At the ωB97M-V//ωB97X-D3(BJ) level, gaseous GeCl2(CO) (name: carbonyldichlorogermanium) shows a change in the anion's energy on relaxing from the neutral's geometry (the anion is in loosely held pieces) of -0.86 eV.